Calculated properties

Calculations on rutile TiO2 ((110) film strained 50% of the way to the lattice of RhO2, space group Cmm2, the ideal rutile cell's axes a ≤ b, single domain at 0 K and fixed strain) with DFT (PBEsol) (remark: the same calculation in r2SCAN+rVV10 missed its lab check; functionals disagree on how polar it is; the cell is polar, so this may be a frozen ferroelectric's response; undoped rutile TiO2 comes out much too soft) yield an out-of-plane εr between E = −1 and +1 MV/cm of 331, an induced polarization along the film normal at E = 1 MV/cm of 29.21 μC cm⁻² and a dielectric energy storage density under a field of 1 MV/cm perpendicular to the film of 13.44 J/cm³. Calculations on the gas-phase dissociative ionization e⁻ + Y(iPr-fmd) → Y⁺ + iPr-fmd + 2 e⁻ (iPr-fmd: N,N'-diisopropylformamidinato) with B2GP-PLYP-D3(BJ)//ωB97X-D3(BJ) (remark: not checked against measurements; a ground state's spin is unsure) yield a 0 K thermochemical threshold energy of 10.97 eV. With r2SCAN+rVV10 with HSE06 band edges, we obtain for arsenic at an interstitial site (As_{i}) in indium(III) phosphide (under the most favourable growth conditions for the dopant, Δμ_As = -0.02 eV relative to the elemental phase) (remark: a lower state may be missing; the guest may have taken a host atom's site; not checked against measurements) an E_form at the VBM (q = +2) of 2.11 eV, an E_form at the VBM (q = +1) of 2.37 eV, an E_form at the VBM (q = 0) of 3.15 eV and a defect formation energy at mid-gap of 3.08 eV. With r2SCAN-D4//ωB97X-D3(BJ), we obtain for gaseous RuOCl (name: chlorooxoruthenium) (remark: not checked against measurements) an anion VDE of 2.86 eV. Calculations on the reaction MoO2Cl2 → MoO2Cl* + Cl* at a full inhibitor layer of 1,2,4-triazole (bound by triazole → C2H3N3*; 2.6 per nm²) on clean Mo(110) surface (supercell area of 1.54 nm²) with optB88-vdW//r2SCAN+rVV10 (remark: not checked against measurements) yield a saddle-point energy relative to the isolated reactants of -1.22 eV, an activation barrier relative to the adsorbed state of 1.34 eV and a reaction energy from the separated reactants to the adsorbed products of -2.66 eV. Calculations on Ti at the Σ13 (31-40)[0001] symmetric tilt grain boundary in hcp Ru (one solute atom per 0.83 nm²) with RPBE (remark: only its sign in r2SCAN was checked against measurements; the host has moments that may be an artifact) yield a Δ(2γ_int) per solute atom in the Rice-Wang model, solute in the as-cleaved position (negative = embrittling) of 0.19 eV. With PBE0-D3(BJ)//ωB97X-D3(BJ), we obtain for gaseous AuCl(PMe3) (name: chloro(trimethylphosphine)gold) (remark: not checked against measurements; the ion is at best metastable) a vertical detachment energy (VDE) of the anion as a loosely bound fragment complex of 2.55 eV. Calculations on scission of surface-bound Ni(PF3)3 into surface-bound Ni(PF3)2 and PF3 on the Al/Ni termination of NiAl(110) with RPBE//rev-vdW-DF2 (remark: this method puts whole depositions too far uphill) yield a ΔE_rxn (species adsorbed separately) of -0.38 eV. With r2SCAN meta-GGA, we obtain for an O atom (bonded to 1 In and 2 Ga; 3.97 Å from the defect) at interstitial H (charge -1; as a hydroxyl; nearest metals Ga at 2.5 Å, Ga at 2.5 Å, Ga at 2.8 Å, Ga at 2.9 Å and In at 3.0 Å) in amorphous InGaZnO4 (remark: not checked against measurements; a learned potential made the glass; metals trap two of the electrons, and in HSE06 such forms are almost never as stable as charge +1; includes a lasting rearrangement of the glass; without the cell's charged background, about 0.2 eV higher per unit of positive charge; with the core hole its sign may differ) an O 1s XPS binding energy shift (initial-state approximation) referenced to the mean of all O sites in the defect-free film of -0.01 eV and a ΔEB(O 1s, initial state) with respect to the same site in the defect-free cell of -0.30 eV. Calculations on AlMeCl2 adsorbed on Si(100)-(2×1), with one H on each dimer atom (coverage 0.85 per nm², intact) with RPBE-D3//r2SCAN+rVV10 (remark: not checked against measurements; counts from the monomer, though the vapour can be largely dimers) yield an adsorption energy (negative if bound) of -0.58 eV. With r2SCAN+rVV10, we obtain for Mo substituting for Si at the coincidence interface of tetragonal MoSi2(110) with two sheets of graphene (substituting for Si 0.6 Å from the interface plane, one antisite atom per 0.71 nm², matched at 4:13 surface cells, rotated by 13.9°, graphene strained by 2.1% and 1.8%) (remark: not checked against measurements; an idealized interface, with no sites tried inside the graphene; the antisite atom relaxes over 1 Å off that site) a bulk-to-segregation-site energy difference for the solute, substitutional in bulk MoSi2 as reference (negative = exothermic segregation) of -3.12 eV. Calculations on the As_2O≡Ga• defect near the interface of Al2O3 on cation-ended In0.5Ga0.5As(001) (0.5 Å into the In0.5Ga0.5As from interface 1, the upper cation-terminated (001) face of In0.5Ga0.5As against Al2O3, total charge +1, reaction: Ga-H + H in a bond of the channel → bare Ga + H2) with r2SCAN meta-GGA (remark: one path at one site in one model; the bonds that change differ from those named; the reactants have a lower arrangement; not checked against measurements) yield an energy barrier from the initial state to the transition state of 0.75 eV. With PBE0-D3(BJ)//ωB97X-D3(BJ), we obtain for the gas-phase dissociative ionization e⁻ + GeMe3(acac) → GeMe2(acac)⁺ + CH3 + 2 e⁻ (acac: acetylacetonato) (remark: not checked against measurements) a 0 K thermochemical threshold energy of 7.45 eV. With ωB97X-D3(BJ), we obtain for the transition state of the gas-phase ligand exchange Pt(MeCp)(CH3)3 + AlH3 → PtH(MeCp)(CH3)2 + AlH2(CH3) (step 1 of 2 along the singlet reaction coordinate) an aluminum–carbon distance for the bond that the reaction forms of 2.36 Å and an Al-C Mayer bond order (bond formed by the reaction) of 0.33. Calculations on a free pair of neutral antimony and lead atoms (collision: head-on, energy: CM frame, electronic state: lowest found) with scalar-relativistic ωB97M-V (remark: not checked against measurements) yield a classical turning point at 300 eV of 1.045 Å, a classical turning point at 1000 eV of 0.782 Å and a classical turning point at 3000 eV of 0.574 Å. With r2SCAN+rVV10, we obtain for one NH3 molecule in hydrogenated amorphous silicon, with 10% H (modelled as H12Si108) (at one cell's bottleneck, in a ring of 10 Si atoms, centred 1.32 Å from the nearest atom of the undisturbed glass, closest contact H to H 1.62 Å, at the transition state) (remark: a learned potential made the glass; for the intact gas, which may also react with the glass; a lower path may be missing) a QTAIM charge of the molecule of -0.11 e, a longest intramolecular bond length of 1.023 Å, a max. atomic displ. (host atoms) of 1.03 Å and a glass strain energy of 1.20 eV. With PBEsol ΔSCF on r2SCAN+rVV10 geometries, we obtain for a surface Si atom (bonded to H, 4 Ni and Si; 0.2 Å above the adsorbate-free surface's top heavy atom) beside adsorbed atomic H on bare NiSi(010), in the setting Pnma, whose b is the shortest axis (coverage 0.89 per nm²) (remark: its lab check passed, but had no case like this; the thin slab distorts; the surface is metastable, as it has a lower form) a Si 2p3/2 binding energy (referenced to the Fermi level, calibrated to one measured line) of 99.35 eV and a Si 2p3/2 core-level shift with respect to the substrate line of -0.41 eV. Calculations on Ge-Ge bond cleavage in GeF3-GeH3 (a cluster model of germanium) by HF2⁻ in aqueous solution (3 additional explicit water molecules, 1 M etchant, associative mechanism) with ωB97M-V/SMD//B3LYP-D4 (remark: this method missed its lab check; B3LYP-D4 and ωB97M-V disagree, so the saddle may be misplaced; ωB97M-V's barriers for Ge and SiGe are far above those from measured etch rates) yield a ΔG‡(25 °C, largest rise from reactants or any earlier minimum) of 130.5 kJ mol⁻¹, a lg(k/s⁻¹) per bond from Eyring theory at 25 °C and c(etchant) = 1 mol/L of -10.1 and a log k2 (Eyring, per bond, k2 in M⁻¹ s⁻¹, 25 °C, infinite dilution) of -9.8. Calculations on wurtzite GaN alloyed with Ca and Hf at 25% and 25% of the cation sites, respectively (no applied stress, one SQS realization with cell contents Ga24Ca12Hf12N48) with r2SCAN+rVV10 yield a mean basal-plane Born effective charge of Ga (⊥ c) of 2.77 e, an average cc component of the Born effective charge tensor of Ga of 2.84 e, a mean basal-plane Born effective charge of Ca (⊥ c) of 2.19 e, an average cc component of the Born effective charge tensor of Ca of 2.29 e, a mean basal-plane Born effective charge of Hf (⊥ c) of 3.45 e and an average cc component of the Born effective charge tensor of Hf of 3.76 e. With HSE06-D3//r2SCAN+rVV10, we obtain for hexafluoroacetylacetone (enol) adsorbed on amorphous SiO2 with 4.1 Si-CH3 per nm² (intact molecule, surface coverage 0.69 nm^-2) (remark: not checked against measurements; one small patch, and a learned potential made the glass; at best metastable, as a reacted form is lower in r2SCAN+rVV10) an adsorption energy (negative if bound) of -0.55 eV. With r2SCAN-D4//ωB97X-D3(BJ), we obtain for the gas-phase dissociative electron attachment e⁻ + Co(C2Me2)(CO)(NO) → Co(C2Me2)(NO)⁻ + CO (C2Me2: 2-butyne) (remark: not checked against measurements) a 0 K thermochemical threshold energy of 0.87 eV. With r2SCAN meta-GGA, we obtain for tetragonal (P42/nmc) ZrO2 with Gd on 6.25% of the cation sites and compensating vacancies on 1.56% of the O sites (clamped to the polar phase's (001) plane at -3% biaxial strain, in its own lowest orientation, one quasi-random Zr30Gd2O63 cell) (remark: not checked against measurements; 4f levels left out) a calculated Eg (counting any defect levels) of 4.34 eV. Calculations on a vacancy–nitrogen defect pair (v_{Si}–N_{C}) in 4H-silicon carbide (most stable geometry for each charge state) with r2SCAN meta-GGA (remark: not checked against measurements) yield a relaxation volume in charge state -2 with the Fermi level at the valence band maximum of 0.9 Å3, a charge-state -2 relaxation volume, Fermi level pinned to the conduction band edge of 0.2 Å3, a rate of change of the formation energy with equibiaxial tensile strain in (001), charge -2, Fermi level at the top of the valence band of 36 meV/%, a minimum ∂E_form/∂ε over orientations, uniaxial tension along [100] with lateral relaxation, charge state -2, Fermi level at Ev of -17 meV/% and a maximum strain derivative of the defect formation energy over orientations, uniaxial tension along [100], charge state -2, Fermi level at the VBM of 64 meV/%. With r2SCAN+rVV10, we obtain for HBr on bare hex-La2O3(0001) (intact molecule, surface coverage 0.83 nm^-2) (remark: at best metastable, as a reacted form is lower in r2SCAN+rVV10) a shortest Br_ads–La_surf bond distance of 3.37 Å and a largest Δr(Br–H) upon adsorption of 0.012 Å. Calculations on initially bare Ir(111), after adsorbing 7.9 F per nm² (0.76 nm² cell) with RPBE//r2SCAN+rVV10 (remark: r2SCAN+rVV10 missed its lab check on level shifts) yield a φ of 7.25 eV and a ΔWF vs. unmodified surface of 1.90 eV. Calculations on a hydrogen–fluorine defect pair (H_{i}–F_{i}) in cubic calcium fluoride (most stable geometry for each charge state) with r2SCAN meta-GGA (remark: the supercell may bias an open shell's anisotropy; not checked against measurements) yield a (dE_f/dε_∥)_min over orientations, (001) biaxial strain, tension positive, q = +1, EF = E_VBM of -126 meV/%, an upper bound over defect orientations of the formation energy change per unit tensile biaxial strain in the (001) plane, charge +1, Fermi level at VBM of -101 meV/%, a minimum ∂E_form/∂ε over orientations, uniaxial tension along [110] with lateral relaxation, charge state +1, Fermi level at Ev of -74 meV/% and a maximum strain derivative of the defect formation energy over orientations, uniaxial tension along [110], charge state +1, Fermi level at the VBM of 8 meV/%. Calculations on HBr adsorbed at the bare (-111) face of monoclinic ZrO2 (intact molecule, surface coverage 0.75 nm^-2) with HSE06-D3//r2SCAN+rVV10 (remark: not checked against measurements; at best metastable, as a reacted form is lower in r2SCAN+rVV10) yield an adsorption energy (negative if bound) of -0.51 eV. With ωB97X-D3(BJ), we obtain for gaseous SbH2⁻ (singlet, anion of: antimony dihydride) a ZPE of 0.286 eV. With DFT-LDA, we obtain for wurtzite-structure BeO with 33.3% of its cation sites occupied by Zn (no applied stress, one SQS realization with cell contents Be32Zn16O48, uniformly poled (one domain)) (remark: not checked against measurements) an elastic tensor component C11 of 335 GPa, an elastic tensor component C12 of 138 GPa, an elastic tensor component C13 of 119 GPa, an elastic tensor component C33 of 365 GPa and an elastic tensor component C44 of 88 GPa. Calculations on the bimolecular gas-phase exchange SiF4 + Al(CH3)3 → SiF3CH3 + Al(CH3)2F with PBE0-D3(BJ)//ωB97X-D3(BJ) (remark: not checked against measurements) yield a ΔHr(T = 298 K) of -73.1 kJ mol⁻¹. Calculations on interstitial O in amorphous In-Ga-O with an In/Ga atomic ratio of 1/5 (at a site where it rests at charge 0 as a peroxide ion, with O bonded to Ga at 1.95 Å, Ga at 1.98 Å, and O bonded to Ga at 1.92 Å, In at 2.58 Å, Fermi level at the conduction band minimum, against ½O2) with DD-PBE0 (remark: a learned potential made the glass; not checked against measurements, and a related check on crystals missed; a single hole may be bound too weakly; one site in one model) yield an E^f (q = -1) of -0.70 eV. Calculations on the F_O defect in a-In-Ga-O (In/Ga = 1/1) (at an O site with original bond lengths of 1.84 and 1.86 Å (Ga–O) and 2.08 Å (In–O)) with r2SCAN meta-GGA (remark: a learned potential made the glass; not checked against measurements; one site in one model; includes a lasting rearrangement of the glass) yield a trap depth Ec − Et (+1/−1) of -1.44 eV.